First-principles data

## AgCu3Zn4 (space group No. 123), Au_Cu center (site 3 of 3), substitution level 1/12
DFT (PBEsol) results
substitution energy: -0.17 eV

## Ba3Au3Ag2 (space group No. 11), In_Ag center, substitution level 1/8
r²SCAN+SOC results
remark: doubtful: it includes the strain energy of another functional's geometry
substitution energy: -0.19 eV

## MgCdZn2S4 (space group No. 156), Al_Cd center, substitution level 1/4
AM05 results
remark: doubtful: it includes the strain energy of another functional's geometry
substitution energy: 0.53 eV

## TaNb2Rh3 (space group No. 123), Hf_Ta center, substitution level 1/4
DFT (PBEsol) results
substitution energy: -0.18 eV

## rock-salt GaTe (space group No. 225), P_Te center, substitution level 1/16
r2SCAN meta-GGA results
substitution energy: 0.61 eV

## 2H-NbSe2, Mg_Nb center, substitution level 1/8
r2SCAN meta-GGA results
remark: doubtful: it includes the strain energy of another functional's geometry
substitution energy: 1.73 eV

## CaTi2O4 (space group No. 63), Bi_Ca center, substitution level 1/6
DFT (PBEsol) results
substitution energy: 6.42 eV

## Hf3Ge2 (space group No. 127), Sn_Hf center (4-fold site), substitution level 1/18
PET-OMat-S (machine-learned potential) results
substitution energy: 1.86 eV

## Rh2InSi (space group No. 123), Sn_In center, substitution level 1/8
r2SCAN meta-GGA results
substitution energy: 0.72 eV

## GdNbO4 (space group C2/c), F substituting for O (3-fold site), 1 in 16
DFT (PBEsol) results
substitution energy: 0.47 eV

## Ga3P2As (space group No. 156), Sn_Ga center (site 2 of 6), substitution level 1/24
DFT (PBEsol) results
substitution energy: 1.45 eV

## Ta3Cr8Ga (space group No. 156), Mo_Cr center (site 2 of 4), substitution level 1/24
optB88-vdW results
remark: doubtful: it includes the strain energy of another functional's geometry
substitution energy: 0.36 eV

## GaAlNP (space group No. 115), C_N center, substitution level 1/8
HSE06 hybrid DFT results
substitution energy: 2.60 eV

## Ca2MgCu3Sn4 (space group C222), Li substituting for Ca, 1 in 6
HSE06 hybrid DFT results
remark: doubtful: the cells may differ in a second way, such as a distortion that only some of them made, so their differences needn't come from the stated change
substitution energy: 1.63 eV

## Hf4Nb2TiC7 (space group No. 44), N_C center (site 3 of 7), substitution level 1/14
TM results
remark: doubtful: it includes the strain energy of another functional's geometry
substitution energy: -2.00 eV

## Ga2Al2P3Sb (space group Pm), Hg substituting for Ga (next to 3 P and 1 Sb), 1 in 8
PET-OMat-S (machine-learned potential) results
substitution energy: 1.30 eV

## Ti2Si3 (space group P63/mmc), Mn substituting for Ti, 1 in 16
HSE06 hybrid DFT results
remark: doubtful: it includes the strain energy of another functional's geometry
substitution energy: 1.59 eV

## AgCNS (space group No. 58), Ge_N center, substitution level 1/8
r2SCAN meta-GGA results
substitution energy: 3.12 eV

## Cd4Zn4S7Se (space group No. 156), In_Zn center (site 3 of 4), substitution level 1/12
r2SCAN meta-GGA results
substitution energy: 1.34 eV

## chalcopyrite AgInS2 (space group No. 122), Ta_In center, substitution level 1/8
DFT (PBEsol) results
substitution energy: 0.92 eV

## ordered CdS0.25Te0.75 (space group No. 25), Cl_Te center (site 2 of 2), substitution level 1/12
DFT (PBEsol) results
substitution energy: 0.10 eV

## orthorhombic perovskite ZnGeO3, S_O center (4-fold site), substitution level 1/24
DFT (PBEsol) results
substitution energy: 3.58 eV

## Cr3Si-type Mo3Al, Zn_Al center, substitution level 1/8
r²SCAN+D3(BJ) results
substitution energy: 1.00 eV

## CdCN2 (space group No. 166), Ru_Cd center, substitution level 1/8
HSE06 hybrid DFT results
substitution energy: 1.31 eV